Simulation summary

## Ge3Se5O (P1, No. 1)
GGA-PBEsol results
longitudinal sound velocity v_l (polycrystalline): 3.074 km s⁻¹
aggregate shear-wave velocity V_S: 1.777 km s⁻¹
Θ_D (elastic): 202.6 K

## PNO2F6 (C2/m, No. 12)
HSE06+D3(BJ) results
calculated min. direct gap: 5.981 eV

## aluminum monotelluride (R3m, No. 160)
r²SCAN50 results
calculated min. direct gap: 4.609 eV

## CsCl-type TiCo, biaxially strained by +1% in the (110) plane
MEAM (force field) results
remark: without LO-TO splitting
highest phonon wavenumber at q = 0 (without LO–TO splitting): 311 cm⁻¹

## La2YRu3Si6 (C2/m, No. 12)
GGA-PBEsol results
aggregate shear-wave velocity V_S: 2.539 km s⁻¹
Θ_D (elastic): 322.6 K

## Mg2SnPbPAs3 (P1, No. 1)
r²SCAN results
average volume per atom: 27.7 Å³/atom

## La2CuAl3 (P3m1, No. 156)
MACE-MPA-0 (machine-learned potential) results
average volume per atom: 23.3 Å³/atom

## Cd3Zn2Se2Te3 (Imm2, No. 44)
LDA results
calculated min. direct gap: 0.550 eV

## B5P3Sb2 (R3m)
HSE results
average electron effective mass: 0.33 m₀

## Ca2Au2SeTeF2 (P4mm, No. 99)
vdW-DF results
heat of formation: -1.95 eV/atom

## TaRu2Si (P4/mmm, No. 123)
r²SCAN results
average volume per atom: 14.0 Å³/atom

## ordered Mg0.5Zn0.5Se (P-4m2, No. 115), external pressure of 2 GPa
HSE results
calculated min. direct gap: 3.063 eV

## MgCdSi2P4 (I-4, No. 82)
r²SCAN results
lattice constant a: 5.701 angstrom
c-axis lattice parameter: 10.36 angstrom
ρ: 3.125 g/cm^3
mean distance to the closest neighbouring atom: 2.329 angstrom

## Sr4Te2Br3Cl (Cm, No. 8)
PET-OMat-S+D3(BJ) (machine-learned potential) results
heat of formation: -2.20 eV/atom

## Ba3MgN (Pm-3m, No. 221)
HSE results
lowest zone-center optical phonon frequency (negative if imaginary): -183.9 cm⁻¹

## ZnNi5V4O16 (C2/m, No. 12)
r²SCAN results
net magnetization: 0.38 μ_B/atom

## CoNiAu2Sn8 (I4/mmm, No. 139)
MACE-MPA-0 (machine-learned potential) results
aggregate shear-wave velocity V_S: 1.500 km s⁻¹
Θ_D (elastic): 176.4 K

## LuSc3In4 (I4/mmm, No. 139)
optB88-vdW results
density of states within about 0.2 eV of the Fermi energy: 0.913 states/eV per atom

## MgCd2ZnSSe3 (Pm, No. 6)
HSE results
calculated min. direct gap: 1.904 eV

## MgTi2Sn (P4/mmm, No. 123)
GGA-PBEsol results
ρ_0λ averaged over transport directions: 10.62 10⁻¹⁶ Ω m²
basal-plane resistivity scaling figure of merit (ρ_0λ): 9.888 10⁻¹⁶ Ω m²
ρλ along the c-axis: 12.44 10⁻¹⁶ Ω m²
Poisson's ratio ν_H in the Hill approximation: 0.251
longitudinal sound velocity v_l (polycrystalline): 5.677 km s⁻¹
aggregate shear-wave velocity V_S: 3.274 km s⁻¹

## YPd3Au2 (Cmmm, No. 65)
r²SCAN results
lattice constant a: 5.361 angstrom
cell parameter along the b axis: 9.277 angstrom
c-axis lattice parameter: 4.508 angstrom
ρ: 11.88 g/cm^3
mean distance to the closest neighbouring atom: 2.766 angstrom
average distance between Y and its 6 nearest neighbours: 3.094 angstrom

## NiSn (P63/mmc, No. 194), uniaxial strain ∥ [0001]: +1.5%
HSEsol results
density of states within about 0.2 eV of the Fermi energy: 0.388 states/eV per atom
average electron speed at the Fermi level: 9.439 10⁵ m/s
strain energy per atom: 1.697 meV atom⁻¹
uniaxial stress σ (positive in tension): 2.089 GPa

## CuCo2Al3 (P4/mmm, No. 123)
HSE results
bulk modulus B: 165 GPa

## MgCd3SeTe3 (R3m), +3.6% shear strain between [11-20] and [0001]
GAM results
strain energy per atom: 1.709 meV atom⁻¹
τ_shear: 0.419 GPa